First-principles data

r2SCAN meta-GGA predicts that a (112) slab of manganese iron silicide MnFeSi [No. 62] has a work function of 4.5 eV. r2SCAN meta-GGA gives a (100) slab of bismuth nickel oxide Bi₃Ni₃O₁₁ [No. 201] a work function of 5.5 eV. r2SCAN meta-GGA predicts that a (0001) slab of C40 CrSi₂ (no spin) has a work function of 4.2 eV. Measurements on CrSi2 (P6222) find a work function of 3.7 eV. r2SCAN meta-GGA predicts that the (010) surface of Al2W3N6 [Cm] has a work function of 4.5 eV. r2SCAN meta-GGA predicts that a (110) slab of tantalum osmium arsenide TaOsAs [No. 216] has a work function of 4.2 eV. r2SCAN+D4 predicts that a (0001) slab of rhombohedral Sb [No. 166] has a work function of 4.2 eV. As measured, Sb (R-3m) has a work function of 4.56 eV (approximate, photoelectric threshold). r2SCAN meta-GGA gives the (001) surface of ScTiTa2B8 [Pmmm] a work function of 3.7 eV. r2SCAN meta-GGA gives a (11̄0) slab of intermetallic Ni₁₃Pt₂ [No. 2] a work function of 4.6 eV.